Calculated properties

ordered Ga₀.₅Al₀.₅Te₀.₅S₀.₅ [P6₃mc, #186] was studied in r²SCAN+rVV10, where its density equals 4.11 g/cm³, its energy above competing phases equals 103 meV/atom and its cohesive energy equals 3.72 eV/atom.